Compound & Symmetry & Case & Theory & Remark & Formation energy per atom [eV/atom] & observed \\
\hline
rhombohedral yttrium(III) iodide & R$\bar{3}$ & - & r2SCAN+rVV10 & doubtful: it includes the strain energy of another functional's geometry & -1.92 & formation enthalpy = -147.4 kcal/mol (298 K) \\
tetragonal NbV$_3$Ir$_4$ & I4/mmm & - & PBEsol & - & -0.47 & - \\
monoclinic Nb$_2$WSi$_3$Ge$_3$ & C2 & - & HSE06 & - & -0.35 & - \\
tetragonal Ag$_2$CuPS$_4$ & I$\bar{4}$ & - & PET-OMAD-S+D3(BJ) (machine-learned potential) & - & -0.28 & - \\
hexagonal CaYPt$_4$In$_2$ & P$\bar{6}$m2 & - & PBEsol & - & -0.83 & - \\
monoclinic In$_3$Al$_6$BC$_2$ & C2/m & - & vdW-DF2 & doubtful: the reference from which the result counts may be unsound & -0.04 & - \\
monoclinic SnTiNb$_2$S$_8$ & C2 & 2D sheet, 1-layer & r2SCAN+D3(BJ) & - & -1.02 & - \\
orthorhombic cadmium selenate & Pmn2$_1$ & - & LDA & doubtful: it includes the strain energy of another functional's geometry & -1.06 & CdSeO4 (phase not stated): formation enthalpy = -151.3 kcal/mol (298 K) \\